clean ($\bar{1}$11) face of HfO$_{2}$ in the monoclinic phase, surface Hf atom (bonded to 6 O, and to N of the adsorbate; 0.8 Å below the adsorbate-free surface's top heavy atom) beside intact adsorbed SiMe2(NMe2)2, coverage 0.76 × 10¹⁴ cm⁻² / HSE06 ΔSCF on r²SCAN+rVV10 geometries (remark: its lab check passed, but had no case like this; at best metastable, as a reacted form is lower; less sure for a transition metal in a compound) / Hf 4f7/2 core-level shift with respect to the substrate line: -0.11 eV
non-crystalline InGaZnO$_{4}$ formed by cooling at 270 kelvin per picosecond, O atom (bonded to 1 In and 2 Ga; 3.17 Å from the defect) at an O vacancy (charge +2; the missing O was bonded to 1 In, 1 Ga and 2 Zn; nearest metals In at 2.2 Å, Ga at 2.4 Å, Zn at 2.4 Å, Zn at 2.5 Å and In at 3.6 Å) / LAK on r²SCAN geometries (remark: such values missed their lab check; a learned potential made the glass) / electric quadrupole coupling constant C_Q of the O-17 nucleus: 5.67 MHz
2H-WS$_{2}$, P-for-W substitution / DD-RSH-CAM (remark: this method missed its lab check on levels) / zero-phonon line energy E$_{ZPL}$ for capture of an electron by the defect with charge 0: 1.27 eV / lattice relaxation energy for electron capture by the 0 charge state: 0.03 eV / emission peak energy for radiative electron capture in charge state 0: 1.24 eV / emission bandwidth at 300 K for electron capture by a center of charge 0: 0.10 eV
Nb at the bcc Mo Σ9 (221)[1$\bar{1}$0] symmetric tilt GB, 1 solute atom per 0.89 nm² / r²SCAN (remark: only its sign was checked against measurements) / effect of solute on work of separation, per solute atom, Rice-Wang (positive = cohesion-enhancing, negative = embrittling), ground-state solute site on either fracture surface: 0.30 eV / areal change in separation energy caused by the solute, for the most favorable site on either fracture surface: 0.05 J m⁻²
the aqueous equilibrium [Rh(H2O)6]³⁺ + Cl⁻ ⇌ [RhCl(H2O)5]²⁺ + H2O / ωB97M-V/SMD//B3LYP-D4 with no outer waters (remark: this method missed its lab check; the method's mean absolute error on like measurements is 8.1 log units) / decadic logarithm of the complexation constant at 25 °C: 16.3 / standard-state reaction Gibbs free energy (25 °C): -92.8 kJ mol⁻¹
the reaction CH2C* → CH2* + C* on Si-terminated NiSi2(111) / harmonic transition-state theory on r²SCAN+rVV10//rev-vdW-DF2 (remark: the same calculation in rev-vdW-DF2 missed its lab check on barriers; the surface itself rearranges; a much lower path may exist) / log10(k$_{f}$/s⁻¹) at 200 °C: -14.5 / log10(k$_{f}$/s⁻¹) at 300 °C: -9.6 / log10(k$_{f}$/s⁻¹) at 400 °C: -6.2 / log10 of the backward rate constant in site⁻¹ s⁻¹ at 300 °C and unit coverages: 4.6
Si$_{0.5}$Ge$_{0.5}$(100) (2×1) reconstruction with one F on each atom of the dimers, etch step F2(g) → F (on a further Si) + F (on its neighbour Ge and a further Si), with the surface's Ge-Si parted (the first reaction of F2 near the Ge-Ge back bond of (*Ge)2GeF2; once the site has reacted with 1 F2), surface unit cell of 1.22 nm² / RPBE//r²SCAN+rVV10 (remark: r2SCAN+rVV10 missed its lab check on barriers; another bond may react more easily; one random arrangement of the alloy; the saddle may be that of another motion) / activation energy from the adsorbed state: 0.06 eV / relative energy of the transition state, with the separated reactants as zero: 0.27 eV / backward reaction barrier: 5.17 eV / overall energy barrier (largest energy rise from any state to any later state): 0.27 eV
gaseous SnMe2(OMe)2, name: dimethoxodimethyltin / B2GP-PLYP-D3(BJ)//ωB97X-D3(BJ) (remark: not checked against measurements) / VIE: 9.62 eV / adiabatic IP: 8.77 eV / adiabatic electron affinity EA_ad: 0.11 eV / vertical photodetachment energy of the anion: 1.85 eV